Simulation summary

rhombohedral Al4C3 [R-3m], Li substituting for Al (site 2 of 2), 1 in 16
functional: r2SCAN
cell parameter a: 3.345 Å
unit cell dimension c: 24.85 Å
mean dopant–neighbour distance over the 4 closest atoms: 2.223 Å
volumetric strain based on volume per atom: 0.340 %

Zr₄CN₃ [P4/mmm, #123]
functional: r2SCAN
cell parameter a: 3.264 Å
unit cell dimension c: 9.245 Å

Sc₂ZrZn [P4/mmm, #123]
functional: r2SCAN
cell parameter a: 3.239 Å
unit cell dimension c: 8.081 Å

CsRb₂YI₆ [R3, #146]
functional: r2SCAN
cell parameter a: 9.029 Å
unit cell dimension c: 23.07 Å